Relaxed structures from a DFT study of the Ga vacancy at the P core of the Lomer edge dislocation in GaP (F-43m)

They can include metastable forms and reference structures, such as a clean host or a free molecule. Learned potentials proposed many of the starting structures, and made any amorphous part.

The defect in the dipole's cell (Ga279P280, charge -3), relaxed in r2SCAN:
559
Lattice="19.1433 -19.3605 -1.9294 19.1434 19.3605 1.9258 0 0 15.4207" pbc="T T T"
Ga 19.143 -17.295 -0.002
P 17.337 -15.866 -0.002
P 21.173 -15.919 -0.002
Ga 19.652 -11.771 -0.002
Ga 23.492 -11.803 -0.002
Ga 15.899 -11.675 -0.001
Ga 12.138 -11.534 -0.001
P 25.492 -10.456 -0.002
P 21.592 -10.387 -0.002
P 10.205 -10.264 -0.001
P 14.067 -10.268 -0.002
P 17.816 -10.338 -0.002
Ga 8.297 -6.421 -0.001
Ga 12.121 -6.419 -0.001
Ga 15.874 -6.313 -0.002
Ga 19.602 -6.218 -0.002
Ga 23.466 -6.197 -0.001
Ga 27.386 -6.114 -0.003
Ga 31.311 -6.115 -0.002
P 10.208 -5.161 -0.001
P 6.461 -5.025 -0.001
P 13.957 -5.024 -0.001
P 17.661 -4.842 -0.002
P 21.478 -4.825 -0.001
P 25.366 -4.761 0.002
P 33.34 -4.767 -0.002
P 29.351 -4.65 0
Ga 8.999 -1.188 0
Ga 11.422 -1.189 -0.001
Ga 5.322 -0.79 0
Ga 15.103 -0.788 -0.001
Ga 1.46 -0.712 0.001
Ga 18.97 -0.706 0
Ga 35.851 -0.66 -0.001
Ga 22.882 -0.639 0.005
Ga 26.893 -0.474 -0.017
Ga 31.867 -0.537 -0.006
P 28.197 1.428 0.147
P 18.782 -18.647 1.925
Ga 21.389 -14.551 1.924
Ga 17.568 -14.507 1.922
P 23.403 -13.201 1.925
P 19.536 -13.139 1.925
P 15.821 -12.999 1.925
Ga 10.207 -8.978 1.922
Ga 14.064 -8.978 1.925
Ga 17.823 -8.997 1.925
Ga 21.603 -8.994 1.925
Ga 25.489 -9.019 1.925
Ga 29.35 -9.028 1.925
P 8.274 -7.708 1.927
P 12.14 -7.706 1.926
P 15.944 -7.629 1.926
P 19.691 -7.59 1.926
P 23.535 -7.61 1.925
P 27.42 -7.561 1.925
Ga 10.21 -3.883 1.926
Ga 6.578 -3.718 1.927
Ga 13.844 -3.716 1.926
Ga 17.479 -3.481 1.926
Ga 21.314 -3.44 1.925
Ga 33.451 -3.355 1.925
Ga 25.27 -3.335 1.925
Ga 29.322 -3.189 1.925
P 8.453 -2.428 1.927
P 11.967 -2.429 1.926
P 4.918 -2.129 1.927
P 15.504 -2.129 1.926
P 19.297 -2.065 1.926
P 23.167 -2.025 1.925
P 35.549 -2.032 1.924
P 27.175 -1.887 1.925
P 31.538 -1.916 1.924
Ga 7.857 1.834 1.927
Ga 12.564 1.834 1.926
Ga 3.875 2.015 1.927
Ga 16.544 2.019 1.926
Ga 20.432 2.08 1.926
Ga 34.465 2.135 1.924
Ga 24.339 2.226 1.926
Ga 30.862 2.619 1.925
P 10.207 2.985 1.927
P 5.985 3.331 1.927
P 14.429 3.332 1.927
P 18.384 3.444 1.926
P 22.231 3.499 1.926
P 26.093 3.648 1.925
P 32.866 3.763 1.924
P 28.985 3.874 1.924
Ga 8.269 7.418 1.927
Ga 12.147 7.418 1.927
Ga 16.068 7.557 1.926
Ga 19.909 7.588 1.926
Ga 23.658 7.669 1.925
Ga 27.416 7.814 1.925
P 10.208 8.882 1.927
P 14.067 8.905 1.927
P 17.967 8.974 1.926
P 21.746 9.021 1.925
P 25.488 9.089 1.925
Ga 23.688 13.045 1.925
Ga 19.963 13.137 1.926
Ga 16.099 13.157 1.927
P 18.087 14.533 1.926
P 21.901 14.518 1.926
P 28.198 1.428 3.703
Ga 25.683 5.016 3.726
Ga 29.334 5.252 3.704
Ga 15.897 -11.676 3.849
Ga 12.127 -11.539 3.83
P 14.06 -10.274 3.849
P 25.366 -4.762 3.848
P 29.351 -4.65 3.849
Ga 35.851 -0.66 3.849
Ga 22.882 -0.639 3.846
P 20.789 0.717 3.849
P 24.694 0.798 3.839
P 34.033 0.784 3.849
Ga 21.998 4.857 3.837
Ga 33.016 5.087 3.837
P 23.754 6.35 3.847
P 27.428 6.541 3.848
P 31.241 6.538 3.839
Ga 25.494 10.377 3.849
Ga 19.156 -17.299 3.852
P 17.355 -15.867 3.851
P 21.18 -15.919 3.852
Ga 19.651 -11.771 3.852
Ga 23.491 -11.803 3.852
P 25.492 -10.457 3.852
P 21.591 -10.388 3.852
P 10.203 -10.261 3.852
P 17.814 -10.338 3.853
Ga 8.297 -6.421 3.853
Ga 12.121 -6.419 3.853
Ga 15.875 -6.312 3.853
Ga 19.602 -6.217 3.853
Ga 23.466 -6.197 3.851
Ga 27.386 -6.114 3.852
Ga 31.311 -6.115 3.852
P 10.209 -5.161 3.854
P 6.461 -5.025 3.854
P 13.957 -5.024 3.854
P 17.662 -4.842 3.853
P 21.478 -4.825 3.852
P 33.341 -4.767 3.851
Ga 9 -1.189 3.854
Ga 11.422 -1.189 3.854
Ga 5.322 -0.79 3.854
Ga 15.103 -0.789 3.853
Ga 1.46 -0.712 3.854
Ga 18.97 -0.706 3.851
Ga 26.894 -0.474 3.867
Ga 31.868 -0.537 3.854
P 7.426 0.515 3.854
P 12.995 0.514 3.853
P 3.518 0.666 3.855
P 16.905 0.668 3.852
P 30.419 1.289 3.851
Ga 10.208 4.453 3.854
Ga 6.149 4.716 3.854
Ga 14.269 4.717 3.853
Ga 18.174 4.812 3.851
P 8.247 5.97 3.854
P 12.168 5.97 3.854
P 16.155 6.161 3.854
P 20.023 6.224 3.854
Ga 14.07 10.34 3.854
Ga 17.96 10.363 3.854
Ga 21.739 10.357 3.852
P 16.026 11.75 3.854
P 23.616 11.732 3.853
P 12.14 11.799 3.854
P 19.871 11.769 3.854
Ga 18.261 15.911 3.854
Ga 22.089 15.876 3.853
P 20.27 17.295 3.853
Ga 27.713 2.526 5.696
Ga 30.97 2.569 5.744
P 25.788 3.783 5.748
P 29.333 4.127 5.743
P 18.781 -18.647 5.78
Ga 21.39 -14.551 5.78
Ga 17.571 -14.508 5.779
P 23.404 -13.202 5.78
P 19.538 -13.139 5.78
P 15.826 -12.996 5.78
Ga 10.208 -8.976 5.777
Ga 14.062 -8.981 5.775
Ga 17.822 -8.998 5.78
Ga 21.601 -8.995 5.779
Ga 25.487 -9.021 5.779
Ga 29.351 -9.03 5.78
P 8.275 -7.707 5.782
P 12.141 -7.706 5.781
P 15.942 -7.631 5.78
P 19.69 -7.591 5.78
P 23.534 -7.611 5.778
P 27.419 -7.564 5.778
Ga 10.21 -3.883 5.782
Ga 6.578 -3.717 5.782
Ga 13.843 -3.716 5.781
Ga 17.477 -3.482 5.781
Ga 21.309 -3.443 5.779
Ga 25.251 -3.359 5.779
Ga 33.457 -3.364 5.78
Ga 29.336 -3.215 5.785
P 8.453 -2.427 5.782
P 11.967 -2.429 5.782
P 4.918 -2.129 5.782
P 15.503 -2.129 5.781
P 19.296 -2.065 5.779
P 23.163 -2.027 5.774
P 35.549 -2.032 5.777
P 27.171 -1.928 5.775
P 31.536 -1.93 5.778
Ga 7.858 1.833 5.782
Ga 12.567 1.833 5.781
Ga 3.88 2.014 5.782
Ga 16.546 2.016 5.779
Ga 20.418 2.065 5.774
Ga 24.222 2.126 5.756
Ga 34.502 2.122 5.771
P 10.209 2.985 5.782
P 5.988 3.331 5.782
P 14.432 3.331 5.781
P 18.386 3.443 5.779
P 22.214 3.497 5.773
P 32.924 3.77 5.774
Ga 8.269 7.418 5.782
Ga 12.148 7.418 5.781
Ga 16.07 7.557 5.781
Ga 19.911 7.588 5.779
Ga 23.664 7.671 5.763
Ga 27.417 7.821 5.754
P 10.208 8.882 5.782
P 14.068 8.904 5.782
P 17.969 8.973 5.782
P 21.749 9.019 5.78
P 25.49 9.091 5.778
Ga 23.688 13.045 5.779
Ga 19.963 13.138 5.781
Ga 16.099 13.158 5.781
P 18.087 14.533 5.781
P 21.901 14.518 5.781
Ga 19.157 -17.3 7.708
P 17.356 -15.867 7.708
P 21.179 -15.919 7.708
Ga 19.652 -11.771 7.708
Ga 23.492 -11.804 7.707
Ga 15.9 -11.675 7.709
Ga 12.138 -11.522 7.709
P 25.492 -10.458 7.707
P 21.592 -10.388 7.707
P 10.206 -10.257 7.709
P 14.07 -10.265 7.709
P 17.816 -10.338 7.709
Ga 8.297 -6.421 7.71
Ga 12.121 -6.419 7.709
Ga 15.872 -6.315 7.709
Ga 19.6 -6.219 7.708
Ga 23.459 -6.206 7.708
Ga 27.382 -6.124 7.708
Ga 31.317 -6.125 7.709
P 10.209 -5.161 7.709
P 6.462 -5.024 7.71
P 13.957 -5.024 7.709
P 17.659 -4.844 7.708
P 21.476 -4.827 7.707
P 25.36 -4.773 7.706
P 33.342 -4.771 7.707
P 29.352 -4.663 7.708
Ga 8.999 -1.189 7.71
Ga 11.422 -1.189 7.709
Ga 5.321 -0.791 7.71
Ga 15.103 -0.79 7.708
Ga 1.459 -0.713 7.709
Ga 18.967 -0.711 7.707
Ga 22.863 -0.664 7.703
Ga 35.852 -0.667 7.705
Ga 26.818 -0.571 7.701
Ga 31.885 -0.568 7.703
P 7.426 0.515 7.71
P 12.995 0.514 7.709
P 3.517 0.666 7.71
P 16.906 0.667 7.708
P 20.787 0.714 7.706
P 24.679 0.789 7.702
P 34.033 0.786 7.704
P 28.225 1.314 7.7
P 30.461 1.306 7.701
Ga 10.21 4.452 7.709
Ga 6.15 4.716 7.709
Ga 14.271 4.716 7.708
Ga 18.176 4.808 7.707
Ga 21.996 4.847 7.701
Ga 25.674 5.072 7.681
Ga 33.027 5.085 7.699
Ga 29.344 5.338 7.679
P 8.248 5.969 7.709
P 12.17 5.969 7.709
P 16.159 6.159 7.708
P 20.027 6.221 7.708
P 23.737 6.364 7.704
P 27.422 6.57 7.703
P 31.272 6.567 7.703
Ga 14.072 10.339 7.709
Ga 17.961 10.363 7.709
Ga 21.74 10.357 7.706
Ga 25.495 10.379 7.703
P 16.028 11.749 7.709
P 23.616 11.732 7.708
P 12.141 11.797 7.708
P 19.872 11.768 7.709
Ga 18.261 15.911 7.708
Ga 22.089 15.876 7.708
P 20.27 17.295 7.708
P 18.781 -18.647 9.637
Ga 21.39 -14.551 9.636
Ga 17.572 -14.508 9.638
P 23.404 -13.201 9.635
P 19.538 -13.139 9.636
P 15.826 -12.996 9.637
Ga 10.208 -8.976 9.641
Ga 14.062 -8.981 9.642
Ga 17.822 -8.998 9.637
Ga 21.599 -8.998 9.636
Ga 25.486 -9.024 9.635
Ga 29.351 -9.033 9.635
P 8.275 -7.707 9.637
P 12.14 -7.706 9.637
P 15.942 -7.63 9.638
P 19.69 -7.591 9.636
P 23.531 -7.616 9.635
P 27.418 -7.568 9.635
Ga 10.21 -3.883 9.637
Ga 6.578 -3.717 9.637
Ga 13.843 -3.716 9.637
Ga 17.476 -3.483 9.635
Ga 21.304 -3.448 9.636
Ga 25.24 -3.37 9.635
Ga 33.461 -3.368 9.635
Ga 29.341 -3.225 9.635
P 8.453 -2.427 9.637
P 11.966 -2.428 9.637
P 4.918 -2.129 9.638
P 15.503 -2.129 9.636
P 19.294 -2.066 9.636
P 23.158 -2.031 9.636
P 35.549 -2.033 9.634
P 27.162 -1.929 9.635
P 31.538 -1.928 9.635
Ga 7.858 1.833 9.637
Ga 12.567 1.832 9.637
Ga 3.879 2.014 9.638
Ga 16.546 2.014 9.636
Ga 20.413 2.06 9.636
Ga 24.205 2.114 9.636
Ga 34.507 2.118 9.634
Ga 27.704 2.565 9.635
Ga 30.985 2.57 9.635
P 10.209 2.985 9.637
P 5.988 3.331 9.637
P 14.433 3.331 9.637
P 18.387 3.442 9.636
P 22.211 3.493 9.636
P 25.769 3.781 9.635
P 32.932 3.773 9.635
P 29.346 4.127 9.635
Ga 8.269 7.417 9.637
Ga 12.149 7.417 9.637
Ga 16.071 7.555 9.636
Ga 19.913 7.585 9.636
Ga 23.662 7.677 9.635
Ga 27.415 7.835 9.635
P 10.209 8.88 9.636
P 14.069 8.903 9.636
P 17.971 8.971 9.636
P 21.747 9.021 9.636
P 25.487 9.097 9.636
Ga 23.689 13.045 9.636
Ga 19.964 13.137 9.636
Ga 16.102 13.155 9.637
P 18.088 14.533 9.636
P 21.902 14.518 9.636
Ga 19.156 -17.299 11.565
P 17.355 -15.867 11.565
P 21.18 -15.919 11.564
Ga 19.65 -11.771 11.565
Ga 23.491 -11.804 11.564
Ga 15.897 -11.676 11.568
Ga 12.127 -11.539 11.587
P 25.491 -10.458 11.564
P 21.591 -10.388 11.564
P 10.203 -10.26 11.566
P 14.061 -10.274 11.569
P 17.814 -10.338 11.564
Ga 8.297 -6.421 11.567
Ga 12.121 -6.419 11.565
Ga 15.874 -6.313 11.564
Ga 19.601 -6.219 11.564
Ga 23.46 -6.206 11.562
Ga 27.382 -6.124 11.562
Ga 31.317 -6.125 11.561
P 10.208 -5.161 11.565
P 6.461 -5.024 11.565
P 13.957 -5.024 11.564
P 17.661 -4.842 11.564
P 21.476 -4.826 11.565
P 25.361 -4.773 11.564
P 33.342 -4.771 11.563
P 29.352 -4.663 11.562
Ga 8.999 -1.189 11.565
Ga 11.422 -1.189 11.564
Ga 5.321 -0.791 11.565
Ga 15.103 -0.79 11.564
Ga 1.459 -0.713 11.566
Ga 18.967 -0.712 11.565
Ga 22.863 -0.664 11.568
Ga 35.852 -0.667 11.564
Ga 26.818 -0.571 11.57
Ga 31.885 -0.568 11.566
P 7.426 0.515 11.565
P 12.995 0.514 11.564
P 3.517 0.666 11.566
P 16.906 0.667 11.564
P 20.787 0.714 11.566
P 24.679 0.789 11.57
P 34.033 0.786 11.564
P 28.225 1.314 11.57
P 30.461 1.306 11.569
Ga 10.21 4.452 11.565
Ga 6.15 4.716 11.565
Ga 14.271 4.716 11.565
Ga 18.176 4.808 11.566
Ga 21.996 4.847 11.571
Ga 25.674 5.072 11.589
Ga 33.027 5.085 11.571
Ga 29.344 5.338 11.591
P 8.248 5.969 11.565
P 12.17 5.969 11.565
P 16.159 6.159 11.564
P 20.027 6.221 11.565
P 23.736 6.364 11.567
P 27.422 6.57 11.567
P 31.272 6.567 11.566
Ga 14.074 10.336 11.564
Ga 17.962 10.362 11.564
Ga 21.741 10.357 11.566
Ga 25.495 10.379 11.568
P 16.029 11.747 11.564
P 23.616 11.732 11.564
P 12.142 11.792 11.564
P 19.872 11.768 11.564
Ga 18.263 15.91 11.564
Ga 22.089 15.876 11.564
P 20.27 17.295 11.563
P 18.782 -18.647 13.492
Ga 21.388 -14.551 13.492
Ga 17.568 -14.507 13.495
P 23.403 -13.202 13.491
P 19.536 -13.139 13.492
P 15.821 -12.999 13.493
Ga 10.207 -8.978 13.497
Ga 14.064 -8.978 13.493
Ga 17.823 -8.998 13.492
Ga 21.602 -8.995 13.492
Ga 25.488 -9.021 13.491
Ga 29.351 -9.03 13.49
P 8.274 -7.708 13.493
P 12.14 -7.706 13.492
P 15.944 -7.629 13.491
P 19.691 -7.59 13.492
P 23.534 -7.611 13.493
P 27.419 -7.564 13.492
Ga 10.21 -3.882 13.492
Ga 6.578 -3.717 13.493
Ga 13.843 -3.716 13.492
Ga 17.478 -3.481 13.492
Ga 21.309 -3.443 13.493
Ga 25.251 -3.359 13.491
Ga 33.457 -3.365 13.49
Ga 29.336 -3.215 13.485
P 8.453 -2.427 13.492
P 11.966 -2.428 13.492
P 4.918 -2.129 13.493
P 15.503 -2.129 13.492
P 19.296 -2.065 13.493
P 23.163 -2.027 13.498
P 35.549 -2.032 13.492
P 27.171 -1.928 13.496
P 31.536 -1.93 13.491
Ga 7.858 1.833 13.493
Ga 12.567 1.832 13.492
Ga 3.88 2.014 13.493
Ga 16.546 2.015 13.493
Ga 20.418 2.065 13.497
Ga 24.222 2.126 13.515
Ga 34.502 2.122 13.498
Ga 30.97 2.569 13.526
P 10.209 2.985 13.492
P 5.988 3.331 13.492
P 14.432 3.331 13.492
P 18.386 3.443 13.494
P 22.214 3.497 13.499
P 25.788 3.783 13.522
P 32.924 3.77 13.496
P 29.333 4.127 13.527
Ga 8.268 7.417 13.493
Ga 12.148 7.417 13.492
Ga 16.07 7.556 13.493
Ga 19.912 7.588 13.494
Ga 23.664 7.671 13.508
Ga 27.418 7.821 13.517
P 10.208 8.881 13.493
P 14.068 8.903 13.492
P 17.969 8.973 13.491
P 21.75 9.019 13.492
P 25.49 9.091 13.493
Ga 23.688 13.045 13.492
Ga 19.963 13.137 13.491
Ga 16.102 13.154 13.491
P 18.087 14.533 13.492
P 21.901 14.518 13.491
Ga 27.713 2.526 13.574
P 7.426 0.515 15.42
P 12.995 0.515 15.42
P 3.517 0.666 15.421
P 16.905 0.668 15.42
P 20.789 0.717 15.423
P 24.694 0.799 15.433
P 34.033 0.784 15.419
P 30.419 1.289 15.419
Ga 10.208 4.452 15.42
Ga 6.149 4.716 15.421
Ga 14.269 4.717 15.42
Ga 18.174 4.811 15.422
Ga 21.998 4.857 15.435
Ga 33.016 5.087 15.433
P 8.246 5.97 15.42
P 12.168 5.97 15.42
P 16.155 6.16 15.42
P 20.023 6.224 15.419
P 23.754 6.35 15.424
P 27.428 6.541 15.423
P 31.241 6.538 15.43
Ga 14.071 10.339 15.42
Ga 17.96 10.363 15.419
Ga 21.739 10.357 15.419
Ga 25.494 10.377 15.422
P 16.027 11.749 15.42
P 23.616 11.732 15.418
P 12.14 11.797 15.421
P 19.871 11.768 15.419
Ga 18.261 15.911 15.42
Ga 22.089 15.876 15.419
P 20.27 17.295 15.42
Ga 25.683 5.016 15.544
Ga 29.334 5.252 15.566
